Q: What does HSE give for Rb₂Mn₃Te₄ (rubidium manganese telluride) (space group Ibam) (remark: without scattering by spins)?
A: The lattice thermal conductivity along a at 300 K by the Boltzmann equation in HSE06 is 0.68 W/(m K), the lattice thermal conductivity along b at 300 K by the Boltzmann equation in HSE06 is 0.60 W/(m K), the lattice thermal conductivity along c at 300 K by the Boltzmann equation in HSE06 is 0.36 W/(m K), the mean lattice thermal conductivity with one isotope of each element at 300 K by the Boltzmann equation in HSE06 is 0.55 W/(m K) and the lattice thermal conductivity in its best direction at 300 K by the Boltzmann equation in HSE06 is 0.68 W/(m K).

Q: What does HSE06, of the electrons alone, at long wavelengths give for KLa₂NbO₆ (potassium lanthanum niobium oxide) (space group P2₁/c)?
A: The birefringence is 0.070 and the refractive index is 1.962.

Task: estimate the r²SCAN result for Pr₃Cu₄Si₄ (praseodymium copper silicide) (space group Immm).
Answer: formation energy -0.65 eV/atom

Task: estimate the r2SCAN+rVV10 result for MgZn4Se5 (space group P3m1).
Answer: bulk modulus 63 GPa

Task: estimate the r2SCAN, of the electrons alone, at long wavelengths result for BaMg₂Se₃ (barium magnesium selenide) (space group Immm).
Answer: birefringence 0.099 and refractive index 2.289

Q: What does HSE give for Ca₂In₂O₅ (calcium indium oxide) (space group Pnma)?
A: The formation energy is -2.20 eV/atom.

Task: estimate the the Boltzmann equation for a metal (on r2SCAN's electron-phonon coupling, with PBEsol's spin-orbit correction) result for HfTaN (space group P-3m1) (spin-orbit: if heavy).
Answer: phonon-limited resistivity at 300 K 52.19 μΩ cm, phonon-limited resistivity at 300 K along the best direction in r2SCAN, with any correction for spin-orbit coupling 34.92 μΩ cm, ratio of the highest to the lowest resistivity by direction in r2SCAN, with any correction for spin-orbit coupling 1.99, mean free path of electrons at 300 K in r2SCAN, with any correction for spin-orbit coupling 10.5 nm, Drude lifetime of the electrons at 300 K in r2SCAN, with any correction for spin-orbit coupling 20.8 fs and resistivity at 300 K of a square wire 8 nm wide in r2SCAN, with any correction for spin-orbit coupling 79.5 μΩ cm

Task: estimate the r2SCAN+DMFT at 600 K with no U on the anions result for 6H-RuBaO₃.
Answer: weight of the conductivity under 0.5 eV by DMFT, as a share of the bands' 87 %, daylight transmittance of a 10 nm film by DMFT 74.9 %, solar absorptance of a metal's flat surface by DMFT 69 %, absorption coefficient at 633 nm by DMFT 9.6 per μm, reflectance at 633 nm by DMFT 13 % and paramagnet's gap in DMFT's optics 0.0 eV